Calculated properties

Calculations on the reaction cyclo[CH(Si)CHCHCHCH]* → (Cp)* + Si* on Si-terminated TiSi(210) (axes b < c < a) with rev-vdW-DF2 (remark: the saddle has no imaginary mode on a rigid slab; the saddle is mainly another motion than the bond's breaking) yield a Si-C distance in the transition state (breaking bond) of 2.08 Å, a net Bader charge on the adsorbate in the transition state of -0.40 e and a zero-point correction to the forward barrier of -0.03 eV.
Calculations on cyclo[CH(SiH)CHCHCHCH]* -> (Cp)* + SiH* on Si-terminated NbSi$_{2}$(10$\bar{1}$2) with rev-vdW-DF2 yield a Si-C distance in the transition state (breaking bond) of 2.57 Å, a magnitude of the transition state's imaginary frequency (rigid slab) of 92 cm-1, a net Bader charge on the adsorbate in the transition state of -0.59 e and a zero-point correction to the forward barrier of 0.00 eV.
With rev-vdW-DF2, we obtain for the reaction cyclo[CH(SiH3)CHCHCHCH]* → (Cp)* + SiH3* on Si/Ti-terminated C54-TiSi2(131) (axes a < b < c) a Si-C distance in the transition state (breaking bond) of 2.54 Å, a magnitude of the transition state's imaginary frequency (rigid slab) of 282 cm-1, a net Bader charge on the adsorbate in the transition state of -1.45 e and a zero-point correction to the forward barrier of -0.07 eV.
With rev-vdW-DF2, we obtain for cyclo[CH(SiCl$_{3}$)CHCHCHCH](ads) → Cp(ads) + SiCl$_{3}$(ads) on the mixed Ru/Si-terminated (110) surface of CsCl-structured RuSi a Si-C distance in the transition state (breaking bond) of 2.53 Å, a magnitude of the transition state's imaginary frequency (rigid slab) of 130 cm-1, a net Bader charge on the adsorbate in the transition state of -0.66 e and a zero-point correction to the forward barrier of -0.08 eV.
With rev-vdW-DF2, we obtain for the surface reaction cyclo[CH(SiCl)CHCHCHCH](ads) → Cp(ads) + SiCl(ads) on Si-terminated MnP-type RhSi(011) (b < a < c setting) a Si-C distance in the transition state (breaking bond) of 2.39 Å, a magnitude of the transition state's imaginary frequency (rigid slab) of 81 cm-1, a net Bader charge on the adsorbate in the transition state of -0.62 e and a zero-point correction to the forward barrier of -0.05 eV.
With rev-vdW-DF2, we obtain for the reaction SiCl2(CH3)2* → SiCl2CH3* + CH3* on W(110) (remark: a lower path, on which other bonds change too, may exist) a Si-C distance in the transition state (breaking bond) of 2.10 Å, a magnitude of the transition state's imaginary frequency (rigid slab) of 220 cm-1, a net Bader charge on the adsorbate in the transition state of -0.75 e and a zero-point correction to the forward barrier of -0.12 eV.